DFT results

When the reaction O(surface) + 1/2 S2(g) → S(surface) + 1/2 O2(g) on initially bare tetragonal SrTiO3(001), SrO-ended, after replacing 0.8 O per nm² by S (simulation cell with a 1.21 nm² cross-section parallel to the surface) is calculated with HSE06//r2SCAN+rVV10 (remark: not checked against measurements), the coverage-averaged reaction energy, 0 → this coverage is 0.20 eV. We ran r2SCAN+rVV10//rev-vdW-DF2 on the reaction Al(EtCp)(CH3)* → Al(CH3)* + (EtCp)* on Al-terminated Ni2Al3(10-11) (remark: this method puts whole depositions too far uphill; an adsorbate's ring lies on the surface, and has nearly left its metal) and found that its energy of reaction with all species adsorbed separately is -1.00 eV. We ran RPBE on diffusion of the pair of substitutional Cl and a vacancy on Al sites along the coincidence interface of Al3Sc(111) with O-terminated α-quartz SiO2(0001) (matched at 3:4 surface cells, rotated by 30°, SiO2 strained by 1.7% and 1.7%) (remark: the same calculation in r2SCAN missed its lab check; an idealized interface; a lower structure may exist) and found that its migration energy along [10-1] is 2.71 eV, its migration energy along [-12-1] is 2.71 eV, its excess migration barrier over bulk for the easiest direction is 1.29 eV and its migration barrier in the easiest direction minus the bulk's, plus the segregation energy is -3.10 eV. We ran LDA on a rutile-type TiO2–ZrO2 superlattice with (101) interfaces (cation planes per layer: 2/2, stress-free, SG P21/c, axes: ideal rutile, single domain, const. strain, T = 0 K) (remark: the same calculation in r2SCAN+rVV10 missed its lab check; undoped rutile TiO2 comes out much too soft) and found that its mean static relative permittivity is 74.0, its out-of-plane εs is 58.9, its static dielectric constant along a is 56.4, its static permittivity in the b direction is 98.1 and its c-axis static κ is 67.4. We ran r2SCAN-D4/SMD//B3LYP-D4 on the aqueous cleavage of the Ge-Ge bond of GeH3-GeH3 (a cluster model of germanium) by acid hydrolysis with H3O⁺ (3 additional explicit water molecules, 1 M etchant, direct pathway without adduct formation) (remark: this method missed its lab check; ωB97M-V's barriers for Ge and SiGe are far above those from measured etch rates) and found that its ΔG‡(25 °C, largest rise from reactants or any earlier minimum) is 179.4 kJ/mol and its lg(k/s⁻¹) per bond from Eyring theory at 25 °C and c(etchant) = 1 mol/L is -18.6. We ran r2SCAN+rVV10 on one triplet O2 molecule in amorphous TiO2 (at one cell's bottleneck, in a ring of 4 Ti and 4 O atoms, centred 1.95 Å from the nearest atom of the undisturbed glass, closest contact O to Ti 2.26 Å, at the transition state) (remark: a learned potential made the glass; bonds of the glass change; the search can miss sites where the gas takes an electron or reacts; the gas is partly an ion, which semilocal DFT favours; a lower path may be missing) and found that its q_Bader(molecule) is -0.33 e, its guest-to-free-molecule spin moment ratio is 0.81, its bond length r of the molecule is 1.278 Å, its largest atomic displacement u_max (glass atoms only) is 0.48 Å and its distortion energy of the glass matrix is 1.39 eV. We ran r2SCAN+rVV10 on the reaction O-H* + AlMe3 → O-AlMe2* + CH4 (first ligand exchange) on hydroxylated bixbyite Y2O3(111), with 3.1 bridging OH per nm² (1.94 nm² cell) and found that its ZPE shift of the forward reaction barrier, from the adsorbed state is -0.11 eV, its ZPE(TS) − ZPE(separated reactants) is -0.08 eV, its change in the pre-reaction adsorption energy on including ZPE is 0.04 eV and its zero-point vibrational energy (ZPVE) correction to the reaction energy between separated reactants and separated products is 0.00 eV. We ran harmonic transition-state theory on r2SCAN+rVV10//rev-vdW-DF2 on the reaction Al(C2H5)3* → Al(C2H5)2* + C2H5* on Al-terminated RuAl(100) precovered with 2.5 acac per nm² (1.61 nm² cell, acac: acetylacetonate) (remark: the same calculation in rev-vdW-DF2 missed its lab check on clean surfaces' barriers; may be too fast, as any rise to the separated fragments isn't counted) and found that its lg(k_fwd/s⁻¹) at 200 °C is -0.6, its lg(k_fwd/s⁻¹) at 300 °C is 1.8, its lg(k_fwd/s⁻¹) at 400 °C is 3.5 and its log10(reaction probability per collision from the gas) at 300 °C, site blocking by the layer ignored is -7.0. We ran HSE06 on r2SCAN geometries on an In atom (bonded to 5 O; to 6 O without the defect; 2.73 Å from the defect) at an O vacancy (charge +2; the missing O was bonded to 3 In and 1 Zn; nearest metals In at 2.0 Å, Zn at 2.3 Å, In at 2.4 Å, In at 2.7 Å and In at 3.5 Å) in amorphous oxide of In and Zn in the atomic ratio 1:3 (remark: such values missed their lab check, which had only other elements; a learned potential made the glass; includes a lasting rearrangement of the glass; the sign means little, as η is near 1) and found that its ¹¹⁵In quadrupolar coupling constant C_Q is 191 MHz. We ran DD-r2SCAN on a complex of Ga replacing Si and the H interstitial (Ga_Si–H_i) in 4H-carborundum [P63mc] (at the k site of Si, total magnetic moment 1 μ_B for q = -1 and 0 μ_B for q = -2) (remark: one charge is never the lowest (negative U); the pair isn't bound at some charges) and found that its (2−/−) level relative to the valence band maximum is 1.75 eV and its (2−/−) level's depth below the conduction band minimum is 1.75 eV. When C on O's site next to C on O's site in HfZrO4 [Pc] (polar orthorhombic phase, Hf and Zr in alternate (001) planes, charge -1, spin 1/2, on the O site with 2 Hf and 2 Zr at a mean 2.19 Å and the O site with 2 Hf and 2 Zr at a mean 2.19 Å, about C1 symmetry, nucleus: Zr with 6 O at 2.04 to 2.76 Å and 2 C at 2.17 to 2.21 Å, 2.21 Å from the atom with the most spin) is calculated with DD-PBE0 on HSE06 geometries (remark: not checked against measurements; this charge is never the stable one), the CQ(⁹¹Zr) is 73.7 MHz. When interstitial O near the Si(001)/Si2N2O interface (d = 2.6 Å from interface 2 into the a-Si2N2O, q = 0: bonded to 3 Si, q = -2: bonded to 3 Si, Fermi level at the valence-band maximum of Si, relative to O2 molecules) is calculated with HSE06 (remark: one site in one model; not checked against measurements), the E_f (q = 0) is -2.84 eV and the E_f (q = -2) is 0.77 eV. When an O atom (bonded to 3 In; 3.80 Å from the defect) at an O vacancy with one H 3.0 Å away (charge -1; as H on metal; the missing O was bonded to 1 Ga and 2 Zn; the metals nearest to the vacant site are Ga at 1.6 Å, Zn at 1.7 Å, Zn at 2.0 Å, Zn at 3.0 Å and Zn at 3.2 Å) in amorphous indium gallium zinc oxide with an atomic ratio of In:Ga:Zn = 5:1:3 is calculated with r²SCAN (remark: such values missed their lab check; a learned potential made the glass; it may ionize in a larger cell; metals trap two of the electrons, and in HSE06 such forms are almost never as stable as charge +1), the NQCC C_Q for ¹⁷O is 4.95 MHz and the ηQ is 0.22. We ran harmonic transition-state theory on rev-vdW-DF2 on the reaction Ta(NH3)(Cp)* → Ta(Cp)* + NH3* on N-terminated ε-TaN(10-11) (remark: this method missed its lab check on barriers; the barrier may be far too high, as the path may not begin at the reactant's lowest pose) and found that its lg(k_fwd/s⁻¹) at 200 °C is 5.5, its lg(k_fwd/s⁻¹) at 300 °C is 7.1, its lg(k_fwd/s⁻¹) at 400 °C is 8.3 and its log10 of the reverse rate constant in s⁻¹ at 300 °C, per site at unit coverages is 0.8. When hydrolytic cleavage of the tungsten–oxygen bond of the WO3 model compound WO2(OH)-OWO2OH by H2O in an aqueous medium (3 extra explicit H2O, pure water, hydrolysis reaction) is calculated with PBE0-D3(BJ)/SMD//B3LYP-D4 (remark: this method missed its lab check; the metal has fewer neighbors than in many solids, so may react far more easily than its film; the metal may hold too few waters; ωB97M-V's barriers on metals are below measured ones; forms with a further bridge, which can be much lower, were left out), the ΔG‡(25 °C, largest rise from reactants or any earlier minimum) is 26.0 kJ/mol and the decadic logarithm of the Eyring–Polanyi rate per bond in s⁻¹ at 25 °C in neat water is 8.2. When randomly distributed Si_Al substitutional defects in Al3Sc (scandium trialuminide) [Pm-3m] (8% of Al sites, equivalent to 5.8 per 100 total lattice sites) is calculated with PBEsol, the density is 3.13 g/cc and the volume change relative to the perfect crystal with the same number of lattice sites (uncertainty at least 0.5 percentage points) is -1.4 %. We ran r²SCAN on vacancy-mediated Mg diffusion in RhAl (rhodium aluminide) [Pm-3m] (substitutional on the Rh site, paired with V_Rh) (remark: not checked against measurements) and found that its Eb(solute–vacancy), with Eb > 0 for attraction is 0.21 eV. We ran PBEsol ΔSCF on r2SCAN+rVV10 geometries on a surface Co atom (bonded to 7 Si, and to Ga of the adsorbate; 0.6 Å below the adsorbate-free surface's top heavy atom) beside reacted GaCl3 (split into Cl2Ga (on Co and Si) and Cl (on Co and Si)) on bare CoSi2(111), ending in a Si-Co-Si trilayer (coverage 0.91 per nm²) (remark: its lab check passed, but had no case like this; other products may be lower) and found that its Co 2p3/2 CLS relative to the substrate component is -0.05 eV. We ran r²SCAN on a Ga atom (bonded to 4 O; 3.73 Å from the defect) at an O vacancy (charge 0; the missing O was bonded to 1 In, 1 Ga and 1 Zn; nearest metals In at 1.8 Å, Ga at 2.0 Å, Zn at 2.2 Å, In at 3.3 Å and In at 3.5 Å) in amorphous indium gallium zinc oxide with an atomic ratio of In:Ga:Zn = 2:3:1 (remark: such values missed their lab check; a learned potential made the glass; includes a lasting rearrangement of the glass; the sign means little, as η is near 1) and found that its ⁷¹Ga quadrupolar coupling constant C_Q is 12.6 MHz and its ηQ is 0.98. We ran HSE06 on Pb replacing Mg (Pb_Mg) in MgZnSe2 (magnesium zinc selenide) [P-4m2] (atomically ordered alloy) (remark: spin-orbit coupling matters here, and is left out; the host's gap may be too narrow) and found that its (+/2+) level relative to the valence band maximum is 0.71 eV, its (+/2+) level's depth below the conduction band minimum is 2.23 eV, its (0/+) level relative to the valence band maximum is 1.22 eV and its (0/+) level's depth below the conduction band minimum is 1.72 eV. When Pt on a lattice site (Pt_C) in cubic diamond (carbon) (charge +1, spin 1/2, about C3v symmetry, nucleus: Pt with 7 C at 1.86 to 2.52 Å, part of the defect, 1.86 Å from the atom with the most spin) is calculated with DD-PBE0 on HSE06 geometries, the Voronoi spin population of the atom is 0.233 electrons. We ran HSE06 on O on N's site with added H near the interface of Al2O3 on Al0.25Ga0.75N(0001) (in the Al0.25Ga0.75N, 3.6 Å away from interface 1 with Al2O3, gallium face (0001)) (remark: one site in one model; shallow levels aren't counted) and found that its charge state with minimum formation energy at the Al0.25Ga0.75N VBM is 2 e and its stable charge state at the CBM of Al0.25Ga0.75N is 0.00 e. We ran r2SCAN+rVV10 on the band of the Mg-O stretch of OH2 bonded to Mg (one mode per cell) at the reacting site before the step Mg-O-H* + HfCl4 → Mg-O-HfCl3* + HCl (earlier: MgCp2 binds at O-H and loses Cp as CpH, then H2O replaces the grafted group's Cp with OH, releasing CpH) on α-cristobalite SiO2(101) with 4.9 single silanols per nm² (1.6 nm² cell) (remark: other bonds also changed, which the equation doesn't show; less sure, as it couples to atoms that were held) and found that its weight of the assigned motion in the band is 63 %. When an O vacancy (2.0 Å into the monoclinic HfO2(001) from the electrode's outer plane; nearest its centre are N at 0.2 Å, Hf at 2.0 Å and Hf at 2.0 Å) in a stack of TaN(001)/m-HfO2(001)/TaN(001) stack is calculated with PBEsol on r2SCAN geometries (remark: atoms' shifts narrowly missed their lab check; one small model of the interface; the stack has a lower, rebuilt form; atoms move off their sites), the defect-induced initial-state ΔEB(N 1s) for one atom at a distance of 0.2 Å from the defect center is -0.82 eV, the defect-induced Hf 4f BE shift without final-state effects (one atom 2.0 Å from the defect center, lower signed value of the 2 site types there) is -0.40 eV, the initial-state Hf 4f core-electron binding energy shift (ΔCEBE) induced by the defect on one atom lying 2.0 Å from its centre, the higher in value of 2 classes at that radius is -0.23 eV, the defect-induced initial-state ΔEB(Ta 4f) for one atom at a distance of 2.0 Å from the defect center is -0.03 eV, the defect-induced initial-state ΔEB(O 1s) for one atom at a distance of 2.6 Å from the defect center is -0.05 eV and the defect-induced initial-state ΔEB(O 1s) for one atom at a distance of 2.7 Å from the defect center is 0.05 eV. When the gas-phase protolysis WOCl4 + HN(CH3)2 → WO(N(CH3)2)Cl3 + HCl is calculated with PW6B95-D3(BJ)//ωB97X-D3(BJ) (remark: the same calculation in ωB97M-V missed its lab check on activation energies), the activation enthalpy at 298 K relative to the separated reactants on the singlet surface is 26.2 kJ/mol. When a complex of F replacing O and Ge replacing La (F_O–Ge_La) in A-lanthanum sesquioxide (charge +1, spin 1/2, on the O site with 6 La at a mean 2.73 Å, about Cs symmetry, nucleus: Ge with 4 O at 1.88 to 1.93 Å, part of the defect and with the most spin) is calculated with PBEsol on HSE06 geometries (remark: this charge is never the stable one), the germanium-73 quadrupole coupling constant (QCC) is 17.2 MHz and the Voronoi spin population of the atom is 0.384 electrons. We ran PBEsol on Ta at the Σ13 (510)[001] symmetric tilt grain boundary in fcc Cu (one solute atom per 0.98 nm²) (remark: only its sign in r2SCAN was checked against measurements) and found that its change in ideal work of separation per segregant atom, Rice-Wang thermodynamic model, segregant remaining at its as-fractured site (negative if embrittling) is 1.73 eV. When a complex of Cl replacing O and the H interstitial (Cl_O–H_i) in monoclinic zirconium(IV) oxide [P21/c] (charge -1, spin 1/2, on the O site with 3 Zr at a mean 2.09 Å, about C1 symmetry, nucleus: Zr with 7 O at 2.05 to 2.34 Å and 1 Cl at 3.28 Å, 4.02 Å from the atom with the most spin) is calculated with DD-PBE0 on HSE06 geometries (remark: not checked against measurements; the sign means little, as η is near 1), the CQ(⁹¹Zr) is -28.4 MHz. When cyclo-CH(CH3)CH2CH2CH2CH2_ads at the Rh(100) surface is calculated with optB88-vdW//rev-vdW-DF2 (remark: the same calculation in rev-vdW-DF2 missed its lab check on binding energies), the harmonic Gibbs free energy of adsorption at 10 Pa and 200 °C is 0.30 eV, the harmonic Gibbs free energy of adsorption at 10 Pa and 300 °C is 0.55 eV and the harmonic Gibbs free energy of adsorption at 10 Pa and 400 °C is 0.80 eV. We ran HSE06 on a complex of La replacing Hf and Ta replacing Hf (La_Hf–Ta_Hf) in m-hafnium(IV) oxide (charge-state-specific ground-state geometry) (remark: the supercell may bias an open shell's anisotropy; not checked against measurements) and found that its formation energy change ΔE_form at the VBM for defect charge -1 and a -1.5% hydrostatic change in cell volume is 233 meV, its formation energy change ΔE_form at the VBM for defect charge -1 and a +1.5% hydrostatic change in cell volume is -234 meV, its formation energy at -2% (001) biaxial strain relative to the unstrained crystal, charge state -1, Fermi level at the valence band maximum is 499 meV, its formation energy at +2% (001) biaxial strain relative to the unstrained crystal, charge state -1, Fermi level at the valence band maximum is -480 meV, its strain-induced shift in formation energy for charge state q = -1 with EF at the valence band maximum, uniaxial stress along [100], ε = -1% is 111 meV and its strain-induced shift in formation energy for charge state q = -1 with EF at the valence band maximum, uniaxial stress along [100], ε = +1% is -118 meV. We ran optB88-vdW//rev-vdW-DF2 on CH3 adsorbed on an IrSi(011) slab (axes b < a < c), Si-terminated and precovered with 19.1 Ir per nm² (1.57 nm² of surface per periodic cell) (remark: the same calculation in rev-vdW-DF2 missed its lab check on clean surfaces; an adsorbed state may be short-lived) and found that its ΔE_ads (negative for stable adsorption) is -2.59 eV and its adsorption energy difference from the bare surface (positive if weaker) is 0.06 eV. We ran optB88-vdW on rev-vdW-DF2 geometries on an ordered monolayer of the phosphonic acid C10H6F17O3P (R-PO(OH)2 → RPO3H* + ½ H2, R = 1H,1H,2H,2H-perfluorodecyl) on bare Ir(111) (remark: not checked against measurements; a thicker slab probably binds a little more strongly; a small difference, which magnifies errors) and found that its grafting energy per additional molecule between grafting densities of 2.24 and 2.62 nm⁻² (negative = favourable) is -2.9 eV and its grafting energy per additional molecule between grafting densities of 2.62 and 3.14 nm⁻² (negative = favourable) is -4.0 eV.